DFT results

LAK on r2SCAN geometries run on amorphous In-Ga-Zn oxide (In:Ga:Zn = 2:1:1), In atom (bonded to 5 O at 2.07 to 2.25 Å), defect-free, quenched sample 8 (remark: such values missed their lab check, which had only other elements; a learned potential made the glass) finished: ¹¹⁵In quadrupole coupling C_Q (eQV_zz/h) = 127 MHz
LAK + Landauer transport run on Ag at the Σ11 (113)[1-10] symmetric tilt grain boundary in fcc Rh, substituting for Rh, 8.35 solute atoms per nm² (remark: the same calculation in r2SCAN missed its lab check on pure metals' clean boundaries; may not be converged) finished: excess specific resistance relative to the clean boundary = 0.346 fΩ m², ASR (area-specific resistance) = 0.532 fΩ m², mean electron reflectivity = 55.9 %, Landauer conductance per unit area = 1.051 ×10¹⁵ S/m²
DFT (r2SCAN) run on W [Im-3m], C-O pair (interstitial C and interstitial O), 108-site supercell, 2.95 Å apart, sharing 1 host neighbour, C beside 6 W, O beside 4 W (remark: not checked against measurements; the interaction reaches far, so further shells and periodic images may matter) finished: binding energy (positive for attraction) = 0.469 eV
r2SCAN+rVV10 run on hydroxylated wurtzite ZnO(0001) (5.6 bridging OH/nm²), surface O atom (bonded to Zn, and to Sn of the adsorbate; 0.7 Å above the adsorbate-free surface's top heavy atom) beside the adsorbed product of the step O-H* + Sn(tBu)(NMe2)3 → O-Sn(tBu)(NMe2)2* + HNMe2, coverage = 0.92/nm2 (remark: the slab has an unscreened polarization field; the product may have lower forms) finished: bond distance R(O–Zn) = 1.92 Å, oxygen–tin bond distance to the adsorbate = 1.98 Å
r2SCAN with semicore states run on a-Ga-Zn-O (cation ratio Ga:Zn = 5:1), O atom (bonded to 2 Ga and 1 Zn at 1.84 to 2.07 Å), non-defective cell, melt-quench realization 7 (remark: such values missed their lab check; a learned potential made the glass) finished: ¹⁷O NMR quadrupolar coupling parameter C_Q = -5.13 MHz
r2SCAN + Kubo-Greenwood on PBEsol geometries run on Al3Sc [Pm-3m], randomly placed Cu atoms on Al sites, 2.9 per 100 lattice sites, or 4% of the Al sites, atoms at rest, averaged over directions finished: residual (zero-temperature) resistivity = 10.1 μΩ·cm, residual electrical resistivity normalized by defect concentration = 3.5 μΩ cm per % of sites
r2SCAN ΔSCF on HSE06 geometries run on SiO2 layer on the 4H-SiC(1-100) surface, Si atom (bonded to 4 O at 1.58 to 1.81 Å; 3.9 Å from the defect's centre; 3.0 Å into the amorphous SiO2 from the interface) at an O vacancy (charge +1; spin moment 1 μB; 4.6 Å into the amorphous SiO2 from the interface) in a stack (remark: atoms' shifts narrowly missed their lab check; one small model of the interface; the mean of any spin-split line; atoms move off their sites; the frozen core made Si's shifts 12% too large in test molecules; includes this model's interface dipole; not converged with the cell's size) finished: Si 2p core-level shift relative to the mean binding energy inside defect-free 4H-SiC = 3.59 eV
DFT (PBEsol) run on single Os adatom on the Au(100) surface (remark: the same calculation in r2SCAN+rVV10 missed its lab check on metal adatoms; the adatom is metastable, as it's lower once it enters or rearranges the surface) finished: adatom adsorption energy E_ads (gas-phase atom as zero, negative if bound) = -5.111 eV
PBEsol on r2SCAN geometries run on Ni2Si [Pnma], Ge on Si's site (remark: not checked against measurements) finished: Ge impurity formation energy, referenced to bulk Ge and bulk Si = 0.84 eV
hybrid DFT (HSE06) run on an O vacancy near the interface of amorphous Al2O3 on amorphous InGaZnO4, 2.5 Å into the amorphous InGaZnO4 from interface 2 (remark: one site in one model; one charge is only metastable; the defect moves or rebonds away from this site; a lower state of another sort isn't counted; a nearby site is lower; a lower structure may be missing; this method missed its lab check) finished: thermodynamic transition level ε(+2/+1) relative to the valence band maximum of amorphous InGaZnO4 = 4.59 eV
r2SCAN-D4/SMD//B3LYP-D4 with no outer waters run on the aqueous conversion of [Te(H3SiO4)(OH)3] (seesaw, singlet, ligand bound by 1 O, protonated at O ×3) to [TeO(H3SiO4)(OH)(H2O)2] (square pyramidal, singlet, ligand bound by 1 O, protonated at O ×3), balanced by liquid water; ligand, in any protonation state: silicate (remark: not checked against measurements) finished: standard free energy change ΔG° at 25 °C = 14.3 kJ mol⁻¹
r2SCAN + T-matrix run on beta-Ga2O3 [C2/m], antimony at the gallium position, defect with net charge +2 on a six-coordinate (octahedral) Ga site (remark: not checked against measurements; the defect's scattering is probably a little low; a charged defect's resonance can depend on the cell's size) finished: lowest frequency of resonant phonon scattering, identified from phase shifts, sharp or broad = 4.6 THz